GaInMgZr (Pmmm, No. 47)
functional: r2SCAN
formation energy: -0.40 eV per atom

AsCdCoHO$_{5}$ (Pnma, No. 62)
functional: r2SCAN+U
highest spin moment in any atom-centred sphere: 2.58 μB
average spin splitting in the highest 1 eV of occupied states: 0.011 eV
mean spin splitting ⟨ΔE$_{s}$⟩ of the empty bands (lowest 1 eV): 0.005 eV
min E(other magnetic orders) − min E(altermagnetic orders): 0.9 meV per magnetic atom

Ga$_{2}$S$_{4}$Zn (P$\bar{4}$2m, No. 111)
functional: HSE06
computed smallest valence-to-conduction band separation at the same k-point: 3.18 eV
computed energy gap including spin-orbit interaction: 3.16 eV

ErCsSe2 (R-3m, rhombohedral)
functional: HSE06
remark: 4f levels left out
computed smallest valence-to-conduction band separation at the same k-point: 3.37 eV